Compound & Symmetry & Functional & La 5d PDOS at E$_F$ (states/eV/La atom) & La 4f PDOS at E$_F$ (states/eV/La atom) & Y 4d PDOS at E$_F$ (states/eV/Y atom) & Pt 5d PDOS at E$_F$ (states/eV/Pt atom) \\
\hline
La-Y-Pt compound LaY$_2$Pt & Cmcm, No. 63 & r2SCAN & 0.98 & 0.094 & 0.89 & 0.13 \\